Calculated properties

W2Cr3V (Amm2) by RPA@r²SCAN => formation energy referenced to the I4/mmm phases of V2W and Cr2W -53.49 meV atom⁻¹